Simulation summary

Crystal	Symmetry	Case	Theory	Remark	net spin magnetization integrated over the cell [μ_B]	Largest on-site spin moment [μ_B]
CoSr₂LiN₂	P4₂/mnm, No. 136	Mg atom occupying a Li lattice site, 1 out of 4	PBE	doubtful: the moment doesn't fit the electron count, so bands are partly filled on this k-mesh	7.516	1.527
3R-ZIS	-	Sb atom occupying a S lattice site (next to 3 In), 6.25% Sb doping	r²SCAN+D3(BJ)	doubtful: the moment doesn't fit the electron count, so bands are partly filled on this k-mesh	0.780	0.128
Sn₃TiS₈	R3̄m, No. 166	P atom occupying a S lattice site (next to 2 Sn and 1 Ti), 1 out of 16	PBEsol	doubtful: the moment doesn't fit the electron count, so bands are partly filled on this k-mesh	0.778	0.281
ordered SnS₁.₇₅Se₀.₂₅	R3m, No. 160	As atom occupying a S lattice site (site 2 of 3), 1 out of 14	LDA	doubtful: the moment doesn't fit the electron count, so bands are partly filled on this k-mesh	0.561	0.113
Zn₂CdMgO₄	Pm, No. 6	Au atom occupying a Mg lattice site, 1 out of 4	LDA	-	0.924	0.251
Al₃PAs₂	P3m1, No. 156	Te atom occupying a P lattice site, biaxial ε∥ = +1.2% in (0001) ({111} in cubic indices), 1/4 substitution	PBEsol	doubtful	0.109	0.002
Sr₄SiIBr₃	P4̄3m, No. 215	neutral Br vacancy, 36 atoms/cell	revPBE	doubtful	0.000	0.000
iron antimonate	Cmmm, No. 65	F atom occupying an O lattice site (next to 1 Fe and 2 Sb), 1 out of 16	LDA	doubtful	0.035	3.653
ordered Cd₀.₅Mg₀.₅S	P3m1, No. 156	Ga atom occupying a Cd lattice site, 1 out of 9	r2SCAN	doubtful: the moment doesn't fit the electron count, so bands are partly filled on this k-mesh	0.750	0.166
Nb2WVO8	Cmm2	neutral O vacancy (site 4 of 4), 24-atom cell	HSE06	not the ground state	5.994	1.528
ordered W₀.₅Mo₀.₅S₂	-	vanadium atom occupying a W lattice site in a sheet, 1 out of 6	PBE	doubtful	0.355	0.061
rock-salt rubidium fluoride	-	neutral Rb vacancy, 32 atoms/cell	PBEsol	-	0.999	0.075